Simulation summary

orthorhombic La₂W₂O₉ (Pbcn) by DFT (r2SCAN) -> calculated Eg 2.66 eV
pyrochlore yttrium pyrogermanate (Fd3̄m), start: r²SCAN by GW (G0W0 from r²SCAN) -> calculated Eg 5.93 eV
tetragonal OsIr₃Al₅ (I4mm) by DFT (r2SCAN) -> calculated Eg 0.00 eV
rhombohedral AlRhO₃ (R3̄) by hybrid DFT (HSE06) -> calculated Eg 3.46 eV
triclinic Cd₃Zn₇Al₄Se₁₅ (P1), spin polarization neglected by DFT (r2SCAN) -> calculated Eg 2.18 eV
cubic platinum(II) sulfate (Im3̄m) by hybrid DFT (HSE06) -> calculated Eg 2.41 eV
monoclinic ZnSc₃InGa₄TiO₁₅ (P2₁) by DFT (r2SCAN) -> calculated Eg 3.09 eV
trigonal thulium oxyselenide (P3̄m1) by hybrid DFT (HSE06) (remark: 4f levels left out) -> calculated Eg 3.08 eV
tetragonal ThTiO₄ (I4₁/a) by DFT (r2SCAN) -> calculated Eg 4.19 eV
monoclinic InPaO₄ (P2/c) by DD-r²SCANH with spin-orbit coupling -> calculated Eg 4.99 eV
tetragonal NaAg₃Bi₃AuCr₁₆O₅₆ (I4) by G0W0 with spin-orbit coupling -> calculated Eg 2.08 eV
triclinic BeGa₁₉Nb₄PO₄₀ (P1) by DFT (r2SCAN) -> calculated Eg 0.98 eV
trigonal InCrNbO₇ (P3̄) by DD-r²SCANH with spin-orbit coupling -> calculated Eg 4.30 eV
Mg3Zn8GaTe12 (P1) by HSEsol -> calculated Eg 1.32 eV
orthorhombic Cs₂₀Ag₈BiAu₂Ta₉Te₄₀ (F222) by r²SCAN+rVV10 -> calculated Eg 0.48 eV
cubic Os₂MnSi (Fm3̄m) by DFT (r2SCAN) -> calculated Eg 0.00 eV
tetragonal Sr₄Sb₂O (I4̄2d) by revTPSS -> calculated Eg 0.54 eV
Rb2Te3 (Immm) by hybrid DFT (HSE06) -> calculated Eg 1.25 eV
triclinic TlMg₄Te₃₀O₆₅ (P1) by hybrid DFT (HSE06) -> calculated Eg 2.42 eV
monoclinic Y₄Bi₂ScInS₁₂ (C2/c) by hybrid DFT (HSE06) -> calculated Eg 2.02 eV
orthorhombic Be₄W₂H₁₂C₃O₈F₄ (Cmc2₁) by hybrid DFT (HSE06) -> calculated Eg 6.45 eV
tetragonal GdSiPN₄ (I4̄) by hybrid DFT (HSE06) -> calculated Eg 5.00 eV
monoclinic Li₃InGa₂O₆ (C2/m) by r²SCAN+rVV10 -> calculated Eg 4.07 eV
chalcopyrite GaAlAs₂ by r²SCAN+rVV10 -> calculated Eg 1.73 eV